First-principles data

HSE06 on r²SCAN+rVV10 geometries predicts that Sc-substituted GaN in the layered hexagonal phase, kept flat, with Sc at 33.3% cation-site occupancy (on a wurtzite-phase (0001) template at +2% epitaxial strain, single quasirandom Ga32Sc16N48 supercell) (remark: this method missed its lab check) has a theoretical band gap (counting any defect levels) of 3.04 eV.

DFT (r2SCAN) gives 6R-CaSi2 (R-3m) (r2SCAN structure) a product of bulk resistivity and electron mean free path for current along a, with constant mean free path of 37.6 ×10⁻¹⁶ Ω m², a resistivity–mean free path product for transport along c, constant-λ approximation of 78.0 ×10⁻¹⁶ Ω m² and a ρ×λ figure of merit (constant mean free path, from the isotropic average of the conductivity tensor) of 45.5 ×10⁻¹⁶ Ω m².

hybrid DFT (HSE06) gives Au on Zn's site in wurtzite ZnO (P63mc) (charge 0, spin 1/2, about Cs symmetry, nucleus: O with 3 Zn at 1.94 to 2.02 Å and 1 Au at 2.04 Å, 2.04 Å from the atom with the most spin, mean of 2 alike) an a_iso(¹⁷O) of -11.3 MHz, a ¹⁷O dipolar hyperfine coupling T (A∥ = a_iso + 2T) of -15.9 MHz, a ¹⁷O quadrupolar coupling constant CQ of -3.42 MHz, an EFG asymmetry parameter η of 0.35, a net unpaired spin inside the atomic Voronoi polyhedron of 0.089 electrons and a s contribution to the site's PAW-sphere spin magnetisation of 0.002 electrons.

DD-PBE0 on HSE06 geometries predicts that the gallium self-interstitial in GaP (charge +2, spin 1/2, about Td symmetry, nucleus: P with 4 Ga at 2.35 to 2.36 Å, 9.74 Å from the atom with the most spin, mean of 12 alike) has a net unpaired spin inside the atomic Voronoi polyhedron of 0.003 electrons.

hybrid DFT (HSE06) gives Nb on Mo's site beside N on S's site in free-standing monolayer 2H-MoS2 (remark: such values missed their lab check) an E(0/-1) - E_VBM of 1.00 eV, an E_CBM - E(0/-1) of 1.22 eV and a (0/-1) transition level referenced to vacuum of -5.37 eV.

B2GP-PLYP-D3(BJ)//ωB97X-D3(BJ) predicts that gaseous Hf(OH) (name: hydroxohafnium) (remark: not checked against measurements; more diffuse functions might bind the anion more; the ion is at best metastable) has an adiabatic EA of -0.12 eV.

rev-vdW-DF2 gives SiClF2/CoSi2(110) with mixed Co/Si termination a net Bader charge of the adsorbate of -0.18 e, a ΔΦ upon adsorption (1 adsorbate per 1.21 nm²) of 0.49 eV and a highest-frequency harmonic mode of the adsorbate of 859 cm⁻¹.

DD-r²SCAN predicts that Mg on Si's site next to interstitial H in alpha-quartz SiO2 (P3221) (net spin 0 μB at charge +1 and 1 μB at charge 0, in a metastable form at charge +1) (remark: it has rearranged away from the named sites) has a generalised configuration coordinate offset ΔQ between the +1 and 0 charge states of 11.75 amu^½ Å and a largest single-atom relaxation between charge states +1 and 0 of 1.23 Å.

HSE06 ΔSCF on r²SCAN+rVV10 geometries predicts that a surface O atom (bonded to 2 H and Hf; donating an H bond to F; 0.4 Å above the adsorbate-free surface's top heavy atom) beside intact adsorbed MoF6 on a-HfO2 (6.7 OH/nm²) (areal coverage of 0.84 per square nanometer) (remark: its lab check passed, but had no case like this; one small patch, and a learned potential made the glass; partly dissociated, with a bond stretched by over 18%; a bond of the surface opens) has an O 1s core ionization energy (relative to the vacuum level of the surface with no adsorbate, calibrated using one experimental peak) of 538.83 eV and a ΔEB(O 1s) relative to the substrate line of 4.48 eV.

RPBE//r²SCAN+rVV10 predicts that the reaction ZrH* + F* + SiH4(g) → ZrH2* + SiH3F(g) at a top Zr atom (originally bonded to 6 F) on (100) surface of β-ZrF4 (periodic surface cell, 1.54 nm² in area) (remark: not checked against measurements) has a reaction energy ΔE for taking up the ligand of 0.95 eV.

DFT (r2SCAN) predicts that an In atom (bonded to 5 O; 2.76 Å from the defect) at interstitial H (charge +1; as a hydroxyl; nearest metals Zn at 2.5 Å, Zn at 2.6 Å, In at 2.8 Å, Zn at 2.8 Å and Zn at 2.9 Å) in amorphous In-Ga-Zn-O (In:Ga:Zn = 1:1:2) (remark: such values missed their lab check, which had only other elements; a learned potential made the glass) has a ¹¹⁵In NQCC (C_Q) of -272 MHz and an EFG asymmetry parameter η of 0.32.

rev-vdW-DF2 gives adsorbed cyclo[C(C(CH3)2)CHCHC(CH3)CHCH] on the Ru(10-11) surface a d(C_ads–Ru_surf), shortest of 2.16 Å and a maximum C–C bond distance in the adsorbate of 1.52 Å.